Within GGA-PBEsol, a (010)-oriented surface of ZnNi₃La₃ [Cmcm, #63] (no spin) is found to have a vacuum work function of 2.25 eV.
Within LDA, a (101)-oriented surface of PtHfSi [Pnma, #62] is found to have a vacuum work function of 4.16 eV.
Within r²SCAN, a (10-14)-oriented surface of μ-Fe₇Ta₆ is found to have a vacuum work function of 4.04 eV.
Within r²SCAN, a (210)-oriented surface of Mn (elemental manganese) [P4₁32, #213] is found to have a vacuum work function of 4.06 eV. As measured, Mn (I-43m) has a work function of 4 eV.
Within r²SCAN, a (201)-oriented surface of Zr₄MgN₅ [C2/m, #12] is found to have a vacuum work function of 2.80 eV.
Within r²SCAN, a (310)-oriented surface of Ru₃HfB [Pm-3m, #221] is found to have a vacuum work function of 4.43 eV.
Within r²SCAN, a (021)-oriented surface of Ti₅Si₄ [Pnma, #62] is found to have a vacuum work function of 4.10 eV.
Within r²SCAN, the (113) surface of Zr3ZnGa3 [C2/m] is found to have a vacuum work function of 4.36 eV.